FePtNi2 (C2/m) was studied in MACE-MPA-0 (machine-learned potential), where its lowest optical phonon at the zone centre (negative if imaginary) equals 108.3 cm⁻¹.